Compound, Symmetry, Case, Method, Remark, Result
ordered Hf0.5Zr0.25Ti0.25S2, -, sheet, PBEsol, -, hole conductivity effective mass (directional harmonic mean) 0.222 m_0
TiMoN2O2, C2/m, "+1% biaxial strain in the (010) plane, other dimensions held", PBE, -, hole conductivity effective mass (directional harmonic mean) 1.691 m_0; E_strain 3.016 meV atom⁻¹; mean in-plane stress (negative in compression) 3.645 GPa
trigonal ordered Ga0.5Al0.5N, "P3m1, No. 156", -, GLLB-SC, -, hole conductivity effective mass (directional harmonic mean) 0.664 m_0
monoclinic ordered SnGe0.5Si1.5N4, "Pm, No. 6", "+2.4% strain along [001], no Poisson relaxation", r²SCAN, doubtful, hole conductivity effective mass (directional harmonic mean) 3.154 m_0